Calculated properties

Q: What does DFT (r2SCAN) give for Ca2Bi2O5 (P-1)?
A: The volume is 16.6 Å³/atom.

Task: estimate the DFT (r2SCAN) result for Ag2HgSiS4 (I-42m, no. 121) (remark: signs depend on the cell's orientation).
Answer: electrons' part of the Pockels coefficient (r63) 1.58 pm/V and electrons' part of the Pockels coefficient (r41) 1.73 pm/V

Task: estimate the DFT (r2SCAN) result for LuP3O9 (lutetium metaphosphate) (Cc, no. 9) (remark: signs depend on the cell's orientation).
Answer: piezoelectric stress coefficient (e11) -0.10 C/m², piezoelectric stress coefficient (e12) -0.19 C/m², piezoelectric stress coefficient (e13) -0.12 C/m², piezoelectric stress coefficient (e15) -0.02 C/m², piezoelectric stress coefficient (e24) 0.15 C/m² and piezoelectric stress coefficient (e26) 0.08 C/m²

In experiments on Mg2SiO4 (forsterite, Pnma), the thermal conductivity is 3 W/(m K) (ceramic, 298 K).
Task: estimate the DFT (r2SCAN) result for Mg2SiO4 (magnesium orthosilicate) (Cmc21, no. 36) (T/K = 300).
Answer: lattice thermal conductivity (a) 14 W/(m K), lattice thermal conductivity (b) 6.8 W/(m K) and lattice thermal conductivity (c) 9.0 W/(m K)

Task: estimate the DFT (r2SCAN) result for Sr2Ag2TeSF2 (P4mm, no. 99).
Answer: largest longitudinal e 0.06 C/m², largest longitudinal d 0.9 pC/N, largest shear d 1.6 pC/N, size of hydrostatic d 0.5 pC/N, largest longitudinal g 7.6 mV m/N and largest thickness coupling k2 0.0 %

Q: What does r²SCAN + spin-orbit coupling give for holes in CuScTe2 (C2/m) (remark: The undoped crystal's own electrons and holes change the coefficient by 10 μV/K or more up to 10¹⁸ per cm³ at 300 K, up to 10¹⁹ at 600 K and up to 10²⁰ at 900 K, and the second set's often at heavier doping and lower temperature too. Those values hang on the gap, and on giving electrons and holes the same relaxation time. r2SCAN usually makes a gap too narrow. HSE06 gives these bands a gap of 0.48 eV)?
A: The Seebeck coefficient at 300 K (doping 1e+18 per cm³) is 130 μV/K, the Seebeck coefficient at 300 K (doping 1e+19 per cm³) is 178 μV/K and the Seebeck coefficient at 300 K (doping 1e+20 per cm³) is 75 μV/K.

Q: What does DFT (r2SCAN) give for Y5Pt2O12 (C2/m, no. 12)?
A: The rms displacement at 298 K (Y, a) is 0.063 Å, the rms displacement at 298 K (Y, b) is 0.065 Å, the rms displacement at 298 K (Y, c) is 0.064 Å, the rms displacement at 298 K (Pt, a) is 0.054 Å, the rms displacement at 298 K (Pt, b) is 0.049 Å and the rms displacement at 298 K (Pt, c) is 0.056 Å.

Task: estimate the r²SCAN + spin-orbit coupling result for SrAl2Si2 (P-3m1, no. 164) (remark: The undoped crystal's own electrons and holes change the coefficient by 10 μV/K or more up to 10²⁰ per cm³ at 300 K, up to 10²⁰ at 600 K and up to 10²¹ at 900 K, and the second set's often at heavier doping and lower temperature too. Those values, of which some even have their sign reversed, hang on the overlap, and on giving electrons and holes the same relaxation time. r2SCAN can close a real gap. HSE06 gives these bands no gap).
Answer: undoped conductivity over relaxation time (a, 300 K) 35 ×10¹⁸ per Ω m s, undoped conductivity over relaxation time (a, 600 K) 41 ×10¹⁸ per Ω m s, undoped conductivity over relaxation time (a, 900 K) 50 ×10¹⁸ per Ω m s, undoped conductivity over relaxation time (c, 300 K) 10 ×10¹⁸ per Ω m s, undoped conductivity over relaxation time (c, 600 K) 13 ×10¹⁸ per Ω m s and undoped conductivity over relaxation time (c, 900 K) 16 ×10¹⁸ per Ω m s